Computed values

Calculations on ilmenite-type MgSnO3(0001) surface (18.8 Å thick film) with PBE+D3(BJ) yield an ionization energy of 6.14 eV. Calculations on TiMo(010) surface [#67] (9.1 Å thick film) with DFT-PBE (remark: doubtful: it includes the strain energy of another functional's geometry) yield a surface energy of 2.15 J/m². Calculations on SrCeO3(11-20) surface [#156] (3.8 Å thick film) with DFT-PBEsol yield a surface energy of 0.81 J/m². With DFT (LDA), we obtain for TaNb2N3 [#187] a density of states within about 0.4 eV of the Fermi level of 0.114 states/eV per atom.